Simulation summary

1. orthorhombic MgIrRuCoC (Pmm2, No. 25), superlattice period 2 + 2: PBEsol density of states within about 0.4 eV of the Fermi level 0.810 states/eV per atom, shear modulus (Hill average) 138.9 GPa, Young's modulus (Hill average) 350.2 GPa, Poisson's ratio (Hill average) 0.260, longitudinal speed of sound in a polycrystal 6.352 km/s, transverse speed of sound in a polycrystal 3.616 km/s
2. YLuLa6O2 (P4/mmm), 1 + 1 superlattice: r2SCAN+D3(BJ)-ATM density of states within about 0.4 eV of the Fermi level 0.886 states/eV per atom